{"formula": "rock salt AlN with Li on 12.5% of the cation sites and Hf on 25% of the cation sites", "case": "stress-free, one quasi-random Al30Hf12Li6N48 cell", "xc": "HSE06 on r²SCAN+rVV10 geometries", "remark": "not checked against measurements", "highest filled level relative to the wurtzite phase's (aligned at the anions) [eV]": -0.02, "lowest empty level relative to the wurtzite phase's (aligned at the anions) [eV]": -0.77}
{"formula": "zinc-blende GaP", "sg": "F-43m", "case": "Si on Ga's site next to a vacancy of Ga, charge 0, spin 1, about Cs symmetry, nucleus: Ga with 4 P at 2.35 to 2.38 Å, 2.35 Å from the atom with the most spin, mean of 2 alike", "xc": "r²SCAN on HSE06 geometries", "net spin on the atom (in its Voronoi cell) [electrons]": 0.008}